DFT results

[DFT-r2SCAN] YNi2 in Fd-3m: plasma frequency = 2.97 eV, rms band velocity at the Fermi level = 3.71 ×10⁵ m/s, ρ0 × λ = 22.4 ×10⁻¹⁶ Ω m²
[DFT-r2SCAN] SrCu2Ga5 intermetallic in Immm: first-neighbor distance r(Cu–Ga) = 2.38 Å, first-neighbor distance r(Sr–Cu) = 3.27 Å
[DFT-r2SCAN] FeAu2 intermetallic in I4/mmm: ε″ (interband, 0.5 eV) = 83, ε″ (interband, 0.75 eV) = 70, ε″ (interband, 1 eV) = 44, ε″ (interband, 1.25 eV) = 33, ε″ (interband, 1.5 eV) = 23, ε″ (interband, 2 eV) = 18
[DFT-r2SCAN] Nb2W3Mo intermetallic in Imma: ε″ (interband, 0.5 eV) = 39, ε″ (interband, 0.75 eV) = 32, ε″ (interband, 1 eV) = 29, ε″ (interband, 1.25 eV) = 32, ε″ (interband, 1.5 eV) = 30, ε″ (interband, 2 eV) = 22
[DFT-r2SCAN] MgRh2Zn in P4/mmm: ε″ (interband, 3 eV) = 11, ε″ (interband, 5 eV) = 4.5
[DFT-r2SCAN] YCuZn11 intermetallic in C2/m (remark: metallic, and in good metals electrons carry most of the heat): K/G = 1.73, longitudinal acoustic velocity = 4.82 km/s, S-wave velocity VS = 2.75 km/s, average speed of sound = 3.06 km/s, Debye temperature (ΘD) = 371 K, theoretical minimum κL = 0.95 W/m·K
[DFT-r2SCAN] calcium plutonium nitride Ca3PuN4 in P2/c: ΔHf = -1.26 eV atom⁻¹
[DFT-r2SCAN] FePd3Pt2 intermetallic in Cmmm: calculated electronic band gap = 0.00 eV
[r2SCAN+rVV10 shifted to the HSE06 gap] C14H16NiO2P2Se4 in P-1: absorption threshold for vertical transitions at α = 1 μm⁻¹ = 3.22 eV, calculated absorption threshold measured from the band-gap energy = 0.31 eV, absorption threshold for vertical transitions at α = 10 μm⁻¹ = 4.02 eV, direct-transition absorption coefficient α(589 nm) = 0.00 per μm, ideal solar cell efficiency for a 0.5 μm thick absorber with direct absorption only = 1.5 %
[DFT-r2SCAN] NiPdPt intermetallic in Cmcm: unsigned quadrupole coupling constant (QCC) of Pd = 28.2 MHz, highest zero-field quadrupole resonance frequency of the Pd nuclei = 8.45 MHz
[r2SCAN+rVV10] C9H17NO2 in P-1: average Bader charge of C = 0.24 e, average Bader charge of H = 0.09 e, average Bader charge of O = -1.28 e, average Bader charge of N = -1.17 e
[DFT-r2SCAN] SrYIO6 in P-31c: average Bader volume per Sr atom = 18.0 Å³, average Bader volume per Y atom = 13.1 Å³, average Bader volume per I atom = 8.4 Å³, average Bader volume per O atom = 16.4 Å³